compound	space group	functional	absorption of a small sphere in water (400 to 700 nm) [μm²/μm³]	absorption of a small sphere in water (700 to 1350 nm) [μm²/μm³]
YPd<sub>7</sub>P<sub>2</sub>	I4/mmm, tetragonal	r2SCAN	15	5.8
Sr2CaMg6	P6/mmm	r2SCAN	32	3.6
Ti<sub>5</sub>Ru<sub>6</sub>Ga	Immm, orthorhombic	r2SCAN	6.5	1.8
Mg<sub>3</sub>Hf<sub>2</sub>Zr<sub>2</sub>	Cmmm, orthorhombic	r2SCAN	13	3.2